Calculated properties

[r2SCAN meta-GGA] NaPt2In (Fm-3m): density = 12.92 g/cm3, crystal binding energy relative to isolated atoms = 4.07 eV/atom, total density of states (TDOS) at EF = 0.45 per eV per atom
[r2SCAN meta-GGA] GdPtBe (Pnma): calculated energy gap = 0.00 eV
[DFT (PBE)] Li3UN3 (P-31m): volume = 11.8 Å³/atom
[r²SCAN+rVV10] Na2CdCl4 (Cmmm): ΔHf = -1.84 eV/atom
[r2SCAN meta-GGA] tantalum borate (I-4): ΔHf = -2.73 eV/atom
[HSE06 hybrid DFT] K2Be(SO4)2 (P3): magnetic moment = 0.00 μB/atom
[HSEsol] Cs2TaO2N (Cmcm): magnetic moment = 0.00 μB/atom
[r²SCAN+rVV10] HoScO2Br2 (Amm2): B0 = 43 GPa
[r2SCAN meta-GGA] LaNbSiH (P4/nmm): density = 5.92 g/cm3, signed distance to the hull of all other phases (positive above) = 30 meV per atom, crystal binding energy relative to isolated atoms = 5.06 eV/atom, total density of states (TDOS) at EF = 0.26 per eV per atom
[r²SCAN+rVV10] Ge3As4Te2 (P-3m1): density = 5.57 g/cm3, signed distance to the hull of all other phases (positive above) = 126 meV per atom, crystal binding energy relative to isolated atoms = 3.19 eV/atom, total density of states (TDOS) at EF = 0.19 per eV per atom
[DFT (PBE)] LiCa (Cmcm): magnetic moment = 0.00 μB/atom
[r²SCAN+rVV10] SrAlSiH (P3m1): calculated Eg^dir = 1.49 eV
[r2SCAN meta-GGA] iridium(III) oxide (Pbcn): volume = 10.5 Å³/atom
[HSE06 hybrid DFT] NaBeSb (P4/nmm): ΔHf = -0.23 eV/atom
[r²SCAN linear response] CrV5O6 (P-1), transition: Néel: Weiss temperature from linear-response exchange parameters = -1566 K
[r2SCAN meta-GGA] LaYRu3Si3 (P4/nmm): ΔHf = -0.92 eV/atom